r2SCAN gives the (101) surface of orthorhombic UCoGe in Pnma, #62 an adsorption energy E_ads of C at the r2SCAN level of 1.774 eV, an energy of adsorption of CH3 (r²SCAN meta-GGA) of 0.25 eV and an E_ads(C) − E_ads(CH3) (r²SCAN) of 1.53 eV. r2SCAN+U predicts that the (010) surface of triclinic Li2MnW2O8 in P-1, #2 has an E_surf of 0.8 J/m2. r2SCAN predicts that cubic MoSi15C16 in I-43m, #217 has a density of 3.48 g cm⁻³, a formation energy ΔEcp relative to the most competing phases of 110 meV/atom and a cohesive energy of 6.35 eV/atom. r2SCAN+rVV10 gives orthorhombic Nd3Se2I5 in Pnma, #62 a shear modulus of 14 GPa and a tensile modulus of 39 GPa.